DFT results

crystal	space group	method	result
Sc8As4PS3	R-3m	r2SCAN	nearest neighbours (Sc–P) 2.65 Å; nearest neighbours (Sc–As) 2.68 Å; nearest neighbours (Sc–S) 2.68 Å
MnFeCrO4	P4122	r²SCAN+U	nearest neighbours (Cr–O) 2.00 Å; nearest neighbours (Mn–O) 2.02 Å; nearest neighbours (Fe–O) 2.03 Å